Simulation summary

Q: What does r2SCAN+rVV10 give for Sc₂PtSn (space group #11)?
A: The density is 8.15 g/cm³, the energy above competing phases is -18 meV/atom, the cohesive energy is 5.55 eV/atom and the states at Fermi level is 0.19 per eV per atom.

Task: estimate the r2SCAN+rVV10 result for Nb2Se (space group C2/m).
Answer: density 7.90 g/cm³, energy above competing phases -22 meV/atom, cohesive energy 6.05 eV/atom and states at Fermi level 0.51 per eV per atom

Task: estimate the DFT (r2SCAN) result for FePd3 (space group I4/mmm).
Answer: density 10.81 g/cm³, energy above competing phases 6 meV/atom, cohesive energy 4.39 eV/atom and states at Fermi level 0.46 per eV per atom

Task: estimate the DFT (r2SCAN) result for La₁₀MgTi₇O₃₀ (space group #143).
Answer: density 6.23 g/cm³, energy above competing phases 16 meV/atom and cohesive energy 6.93 eV/atom

Q: What does r2SCAN+rVV10 give for CsZnI₃ (space group #36)?
A: The density is 4.58 g/cm³, the energy above competing phases is -1 meV/atom and the cohesive energy is 2.50 eV/atom.

Task: estimate the DFT (r2SCAN) result for Cu₂GeTeS₂ (space group #9).
Answer: density 5.18 g/cm³, energy above competing phases 64 meV/atom and cohesive energy 3.57 eV/atom

Task: estimate the r2SCAN+rVV10 result for BiGaTeO₆ (space group #149).
Answer: density 7.28 g/cm³, energy above competing phases -5 meV/atom and cohesive energy 4.35 eV/atom

Q: What does DFT (r2SCAN) give for fluorite-type LuH2 (space group Fm-3m)?
A: The density is 9.45 g/cm³, the energy above competing phases is -27 meV/atom, the cohesive energy is 3.76 eV/atom and the states at Fermi level is 0.18 per eV per atom.
Measurements on it find a density of 9.22 g/cm³ (fluorite).

Task: estimate the r2SCAN+rVV10 result for InGaSb2 (space group I-42d).
Answer: density 5.66 g/cm³, energy above competing phases 5 meV/atom and cohesive energy 3.02 eV/atom

Q: What does DFT (r2SCAN) give for YRh6Sb4 (space group P-6m2)?
A: The density is 9.97 g/cm³, the energy above competing phases is -9 meV/atom, the cohesive energy is 4.90 eV/atom and the states at Fermi level is 0.50 per eV per atom.

Q: What does DFT (r2SCAN) give for FeAl₂₄B₇N₃₂ (space group #1)?
A: The density is 3.27 g/cm³, the energy above competing phases is 204 meV/atom and the cohesive energy is 5.82 eV/atom.

Q: What does DFT (r2SCAN) give for SrLa₂Sc₂O₇ (space group #139)?
A: The density is 5.52 g/cm³, the energy above competing phases is 42 meV/atom and the cohesive energy is 6.78 eV/atom.

Q: What does DFT (r2SCAN) give for Ti₂CdN (space group #194)?
A: The density is 6.47 g/cm³, the energy above competing phases is -16 meV/atom, the cohesive energy is 4.92 eV/atom and the states at Fermi level is 0.48 per eV per atom.

Q: What does r2SCAN+rVV10 give for Sr₃Ga₂ (space group #12)?
A: The density is 3.85 g/cm³, the energy above competing phases is 44 meV/atom, the cohesive energy is 2.75 eV/atom and the states at Fermi level is 0.73 per eV per atom.

Q: What does DFT (r2SCAN) give for CeB2C (space group R-3m)?
A: The density is 6.06 g/cm³, the energy above competing phases is -29 meV/atom, the cohesive energy is 6.59 eV/atom and the states at Fermi level is 0.54 per eV per atom.

Q: What does DFT (r2SCAN) give for TcMn4Ge3 (space group P-31m)?
A: The density is 7.60 g/cm³, the energy above competing phases is -6 meV/atom, the cohesive energy is 4.06 eV/atom and the states at Fermi level is 0.36 per eV per atom.